AFQMC gives ordered InTe0.5Se0.5 (P1) a cohesive energy of 3.034 eV/atom.